Computed values

formula	space group	theory	calculated bandgap [eV]	experiment
GeAs2Se4	R-3m, No. 166	HSE	0.83	-
Ba3Y2O6	I4/mmm, No. 139	HSE	4.03	-
Sr16YSc31O64	Cm	HSE	4.47	-
Ca3SnSe4	Pmmm, No. 47	r2SCAN+rVV10	1.32	-
Ti3O	P-31c, No. 163	r2SCAN+rVV10	0.00	-
Cu8Ga7NbO16	P1	HSE	1.92	-
GaAs	-	HSE	1.34	band gap 1.43 eV (sphalerite, at Γ)
Cs2NbSCl5	I4mm	HSE	3.00	-
ordered In1.5Ga0.5O3	R-3, No. 148	G0W0 with spin-orbit coupling	3.39	-
ordered Mg0.2Hg0.8Se	I-4, No. 82	HSE	0.58	-
Ca2MgZn3	R-3m	r2SCAN+rVV10	0.00	-
Fe3Ni	Fm-3m	r²SCAN	0.00	-